A neutral Cr-on-V antisite (8-fold site) in V4CrFe3 (P4/mmm) (32-atom cell) was studied in r2SCAN (remark: doubtful), where its D(E) averaged from about 0.4 eV below to about 0.4 eV above E_F equals 0.619 states/eV per atom, its spin polarization around the Fermi energy equals 9.05 %, its total spin moment per cell equals 12.98 μB and its maximum local spin moment equals 2.524 μB.
Re substituting for Mo in MoP (P3m1) (1 in 18) was studied in SCAN, where its D(E) averaged from about 0.4 eV below to about 0.4 eV above E_F equals 0.369 states/eV per atom.
Within optB88-vdW, neutral Vac_{Rh} in La3Rh2Pt7 (C2/m) (simulation box of 36 atoms) is found to have a D(E) averaged from about 0.4 eV below to about 0.4 eV above E_F of 0.738 states/eV per atom.
Within HSE06, a neutral Nb vacancy in TaNb2Si2 (P4/mbm) (30-atom cell) is found to have a D(E) averaged from about 0.4 eV below to about 0.4 eV above E_F of 0.328 states/eV per atom.
Within PBEsol, MnIr3 (Pm-3m) is found to have a D(E) averaged from about 0.4 eV below to about 0.4 eV above E_F of 0.957 states/eV per atom, a spin polarization around the Fermi energy of 35.34 % and a maximum local spin moment of 2.345 μB.
Neutral Va_{O} (site 5 of 8) in MgV4O8 (Pm) (simulation box of 26 atoms) was studied in r2SCAN, where its D(E) averaged from about 0.4 eV below to about 0.4 eV above E_F equals 0.347 states/eV per atom, its total spin moment per cell equals 12 μB and its maximum local spin moment equals 1.515 μB.
Within PBEsol, Ge_{Sn} (site 1 of 3) in Ba2CuZn3Sn4 (C222) (substitution level 1/12) is found to have a D(E) averaged from about 0.4 eV below to about 0.4 eV above E_F of 0.326 states/eV per atom.
Within r2SCAN, W_{Ti} (12-fold site) in Ti6Ga2C (P4/mmm) (substitution level 1/24) is found to have a D(E) averaged from about 0.4 eV below to about 0.4 eV above E_F of 0.912 states/eV per atom.
Within rev-vdW-DF2, Sb substituting for Bi (next to 6 Hf) in Hf3TiBi2P2 (P3m1) (1 in 8) is found to have a D(E) averaged from about 0.4 eV below to about 0.4 eV above E_F of 0.361 states/eV per atom.
Within r2SCAN, neutral Vac_{La} in La3Pd2Ag (R-3c) (simulation box of 24 atoms) is found to have a D(E) averaged from about 0.4 eV below to about 0.4 eV above E_F of 0.845 states/eV per atom.
Sc6MgZnO2 (Fm-3m) was studied in r2SCAN, where its D(E) averaged from about 0.4 eV below to about 0.4 eV above E_F equals 0.504 states/eV per atom, its G_VRH equals 75.49 GPa, its aggregate Young's modulus Y (VRH) equals 180.4 GPa, its ΔE_mix vs. Pm-3m Sc3ZnO and Pm-3m Sc3MgO equals 11.47 meV per atom, its VRH Poisson's ratio equals 0.195 and its isotropic aggregate V_P equals 7.256 km/s.
Within LDA, neutral Vac_{Sc} in ScTaAl4 (F-43m) (simulation box of 24 atoms) is found to have a D(E) averaged from about 0.4 eV below to about 0.4 eV above E_F of 0.443 states/eV per atom.
Within r2SCAN+rVV10, Ni_{Si} (next to 3 Co, 3 Mo, 1 Ru and 3 Si) in Mo3RuCo2Si3 (P3m1) (substitution level 1/12) is found to have a D(E) averaged from about 0.4 eV below to about 0.4 eV above E_F of 0.646 states/eV per atom.
Fe6In2SnPb3 (Imm2) was studied in PBEsol (remark: not the ground state), where its D(E) averaged from about 0.4 eV below to about 0.4 eV above E_F equals 0.706 states/eV per atom, its spin polarization around the Fermi energy equals -34.36 %, its G_VRH equals 51.77 GPa, its aggregate Young's modulus Y (VRH) equals 131.3 GPa, its highest phonon frequency at q = 0 for the cell used in the calculation equals 254.8 1/cm and its maximum local spin moment equals 2.042 μB.
Within r2SCAN+SOC, neutral Re_{Li} in LiNbO3-type LiReO3 (simulation box of 40 atoms) is found to have a D(E) averaged from about 0.4 eV below to about 0.4 eV above E_F of 0.431 states/eV per atom.
Within PBEsol, Cd substituting for Ga (site 1 of 3) in FeGa (R-3m) (1 in 13) is found to have a D(E) averaged from about 0.4 eV below to about 0.4 eV above E_F of 0.743 states/eV per atom, a spin polarization around the Fermi energy of -33.78 %, a total spin moment per cell of 24.35 μB and a maximum local spin moment of 2.165 μB.
Within r2SCAN, V6IrAl (Pm-3) is found to have a D(E) averaged from about 0.4 eV below to about 0.4 eV above E_F of 0.885 states/eV per atom.
NbVRu2 (P4/mmm) was studied in TM, where its D(E) averaged from about 0.4 eV below to about 0.4 eV above E_F equals 0.864 states/eV per atom.
Zr_{Y} (16-fold site) in Y3Zn2Al7 (C2/m) (substitution level 1/9) was studied in r2SCAN+SOC, where its D(E) averaged from about 0.4 eV below to about 0.4 eV above E_F equals 0.358 states/eV per atom.
Neutral Vac_{Mo} (site 2 of 3) in Mo4NiCuAl10 (Pmmm) (simulation box of 32 atoms) was studied in HISS, where its D(E) averaged from about 0.4 eV below to about 0.4 eV above E_F equals 0.161 states/eV per atom.
SrGa2Al6 (P4/mmm) was studied in WC, where its D(E) averaged from about 0.4 eV below to about 0.4 eV above E_F equals 0.413 states/eV per atom.
Within PBEsol, neutral Hf_{Zr} in Hf2ZrAl (P4/mmm) (simulation box of 32 atoms) is found to have a D(E) averaged from about 0.4 eV below to about 0.4 eV above E_F of 0.778 states/eV per atom.
La_{Ca} (site 2 of 3) in SrCa6Mg2 (P4/mmm) (substitution level 1/24) was studied in HSE12, where its D(E) averaged from about 0.4 eV below to about 0.4 eV above E_F equals 0.811 states/eV per atom.
Within HSE06, W_{Ta} in Ta4CuGa (P4/mcc) (substitution level 1/16) is found to have a D(E) averaged from about 0.4 eV below to about 0.4 eV above E_F of 0.564 states/eV per atom.